Calculated properties

[r²SCAN] Mg2PdAu6 (space group C2/m), (010) surface, 5.9 Å film: density of states within about 0.2 eV of the Fermi level = 0.385 states/eV per atom
[mBEEF] rhombohedral Pt2NiSi4 (10-11) (space group R-3m), 9.7 Å thick film: density of states within about 0.2 eV of the Fermi level = 0.383 states/eV per atom
[r²SCAN+rVV10] Zr2CoGe (space group P21/m), (001) surface, 13.7 Å film: work function = 2.94 eV
[PET-OMat-S (machine-learned potential)] Cd5ZnSTe5 (space group Pmm2), neutral Cd vacancy (site 3 of 5), 24-atom cell, from the pure elements: defect formation energy = 2.29 eV